First-principles data

compound, symmetry, case, method, remark, result
NiAgCu4Al2, R3m, "neutral antisite Al on the Cu sublattice (next to 3 Ag, 6 Al, 2 Cu and 3 Ni), 32-atom supercell, referenced to the pure elements", r2SCAN+rVV10, -, E_form -0.64 eV
(11-20) Cr2Mn surface, P-3m1, 9.8 Å thick, HISS, -, D(E) averaged from about 0.2 eV below to about 0.2 eV above E_F 0.694 states/eV per atom
(11-20) La3GeS2 surface, P-3m1, 10.6 Å thick, r2SCAN, -, E_surf 1.09 J m-2
ZrRuPdGa, I-4m2, "neutral Ru monovacancy, calculated in a cell of 32 atoms", r2SCAN, -, "avg. 1NN radial relaxation around the defect (+ outward, − inward) 0.006 Å; maximum host-atom displacement 0.071 Å"
(11-20) BaAgZn2 surface, R-3m, 6.7 Å thick, r2SCAN+SOC, -, D(E) averaged from about 0.2 eV below to about 0.2 eV above E_F 0.668 states/eV per atom
HfZrTi2Al3, Amm2, -, MS2, doubtful: it includes the strain energy of another functional's geometry, "E_mix (ref. Hf2Ti2Al3 and Zr2Ti2Al3, both P6/mmm) 0.805 meV/atom"
CaRh3Ge2, P6/mmm, -, PBEsol+DMFT, -, largest persistent d-electron local moment in the paramagnet 0.024 Bohr magnetons; largest instantaneous d-shell magnetic moment 1.130 Bohr magnetons; effective mass enhancement 1.079
RuRh3, -, "(100) film, about 8 Å thick", v2-sregTM, -, D(E) averaged from about 0.2 eV below to about 0.2 eV above E_F 1.682 states/eV per atom
CuAlSTe, Cc, -, GW (G₀W₀@r2SCAN), -, theoretical lowest direct bandgap 2.288 eV
D03 triiron silicide, -, "Ru substituting for Si, 1/8 substitution", r2SCAN, -, D(E) averaged from about 0.4 eV below to about 0.4 eV above E_F 0.751 states/eV per atom; spin polarisation in the vicinity of the Fermi level -41.53 %; net magnetic moment of the simulation cell (spin only) 55.68 Bohr magnetons; highest spin moment of any atom 2.684 Bohr magnetons
Al2B4N5As, R3, "neutral N vacancy (site 2 of 3), 48-atom cell", PBEsol, -, theoretical widest DOS gap near the Fermi level E_F 1.049 eV; theoretical HOMO-LUMO gap 0.000 eV
Ni4Au3, I4/mmm, -, PET-OMat-S (machine-learned potential), -, B_0 162 GPa